* orthorhombic barium lanthanum copper sulfide (BaLaCuS3) [No. 62]: HSE06 theoretical band gap 1.9 eV